First-principles data

* 2H-WSe2 (P63/mmc) with Cl on 6.25% of the Se sites (2.0×10²¹ cm⁻³), bulk layered crystal, periodic array of neutral dopants, at the undoped r2SCAN+rVV10 lattice, no spin-orbit coupling: HSE06 on r2SCAN+rVV10 geometries (remark: this method missed its lab check) computed change in the band gap (undoped host with as many electrons in jellium) -0.047 eV
* surface step CH₂CHCH₂* → CH₂CHCH* + H* on the Si-terminated (011) facet of MnP-structured RhSi (axis convention b < a < c) at 10.1 Si/nm² precoverage, 1.58 nm² cell: r2SCAN+rVV10//rev-vdW-DF2 (remark: the same calculation in rev-vdW-DF2 missed its lab check on clean surfaces' barriers; the surface itself rearranges; an adsorbed state may be short-lived; the search may have missed a lower arrangement of the layer) activation barrier from the adsorbed reactant 1.83 eV
* Ru (P6₃/mmc), vacancy-mediated migration of yttrium, on Ru's site, paired with a vacancy of Ru: optB86b-vdW on r2SCAN geometries (remark: the same calculation in r2SCAN missed its lab check on differences between solutes) activation energy of diffusion with equilibrium vacancies 4.34 eV, activation energy of diffusion at a fixed vacancy concentration 1.40 eV
* tin cluster (n = 5) on a monolayer MoSe₂ support, lowest form found, unreacted with the surface: rev-vdW-DF2 (remark: the same calculation in r2SCAN+rVV10 missed its lab check) binding energy per atom against isolated adatoms (positive if bound) 1.53 eV, energy to detach one atom as an isolated adatom 2.01 eV, energy to split into adsorbed clusters of 3 and 2 atoms 2.43 eV
* initially bare GaN(10-10), after adsorbing 8.1 Cl per nm², 0.99 nm² cell: rev-vdW-DF2//r2SCAN+rVV10 (remark: a rebuilt layer, which a real surface needn't reach) shift of the vacuum level from the unmodified surface (against the potential deep in the slab) 1.90 eV
* Si2N2O (Cmc21), Cu on Si's site, net spin 3 μB at charge 0 and 2 μB at charge -1: HSE (remark: such values missed their lab check) emission width at 0 K (electron capture at charge 0) 0.58 eV
* ZrO₂:(Al,Ta) in the polar Pca2₁ phase, on 6.25% and 6.25% of cation sites respectively, (001) film at -2% biaxial strain, one quasi-random Zr28Al2Ta2O64 cell, uniform polarization reversal with the polar and spacer layers swapping roles: HSE06 on r2SCAN+rVV10 geometries computed band gap (at the transition state) 5.28 eV
* tetragonal SrTiO₃, copper atom occupying a titanium lattice site (Cu_Ti), net spin 1 μB at charge 0 and 2 μB at charge -1, in a metastable form at charge 0: DD-r2SCAN (remark: may be a broken-symmetry spin state; depends on the cell's size; may include a distortion of the host itself; from an extrapolated curve; such values missed their lab check) relaxation energy (charge -1, from the geometry of charge 0) 1.15 eV, Huang Rhys factor (charge -1, from the geometry of charge 0) 29